Simulation summary

HSE06 on r2SCAN geometries run on InGaZnO4 in the amorphous phase, O atom (bonded to 2 Ga and 2 Zn; 3.23 Å from the defect) at interstitial H (charge -1; as a hydroxyl; nearest metals Zn at 2.4 Å, In at 2.6 Å, In at 2.6 Å, Zn at 2.8 Å and In at 3.2 Å) (remark: such values missed their lab check; a learned potential made the glass; it may ionize in a larger cell; metals trap two of the electrons, and in HSE06 such forms are almost never as stable as charge +1; includes a lasting rearrangement of the glass) finished: NQCC C_Q for ¹⁷O = -3.18 MHz
r2SCAN with semicore states run on a-InGaZnO (In:Ga:Zn = 1:3:2), O atom (bonded to 2 Ga and 1 Zn at 1.83 to 1.94 Å), defect-free, melt-quenched sample 1 (remark: such values missed their lab check; a learned potential made the glass) finished: NQCC C_Q for ¹⁷O = 5.43 MHz
HSE06 on r2SCAN geometries run on a-InGaZnO (In:Ga:Zn = 1:1:2), O atom (bonded to 3 In; 2.88 Å from the defect) at interstitial H (charge -1; as H on metal; nearest metals Zn at 1.7 Å, In at 1.9 Å, Zn at 3.2 Å, Ga at 3.3 Å and Ga at 3.3 Å) (remark: such values missed their lab check; a learned potential made the glass; usually not the lowest form at this charge) finished: NQCC C_Q for ¹⁷O = 6.41 MHz
LAK on r2SCAN geometries run on amorphous In-Ga oxide (In:Ga = 1:1), O atom (of a hydroxyl; neighbours Ga at 2.04 Å (which has 5 O), In at 2.09 Å (6 O); H at 0.982 Å; 0.98 Å from the defect) at interstitial H (charge +1; as a hydroxyl; nearest metals In at 2.7 Å, Ga at 2.7 Å, In at 2.7 Å, Ga at 2.8 Å and In at 2.9 Å) (remark: such values missed their lab check; a learned potential made the glass; includes a lasting rearrangement of the glass) finished: NQCC C_Q for ¹⁷O = -5.66 MHz, electric field gradient asymmetry parameter = 0.74
LAK on r2SCAN geometries run on amorphous In-Ga-Zn oxide (In:Ga:Zn = 3:1:2), O atom (bonded to 1 In, 2 Ga and 1 Zn at 2.01 to 2.15 Å), defect-free, quenched sample 3 (remark: such values missed their lab check; a learned potential made the glass) finished: NQCC C_Q for ¹⁷O = -2.64 MHz
r2SCAN run on a-InGaZnO (In:Ga:Zn = 10:1:1), O atom (bonded to 4 In; 2.74 Å from the defect) (the higher in coupling of 2 such) at an O vacancy holding one H (charge +1; as H on metal; the missing O was bonded to 4 In; nearest metals In at 2.2 Å, In at 2.2 Å, In at 2.3 Å, In at 2.3 Å and In at 3.4 Å) (remark: such values missed their lab check; a learned potential made the glass) finished: NQCC C_Q for ¹⁷O = 2.93 MHz, electric field gradient asymmetry parameter = 0.73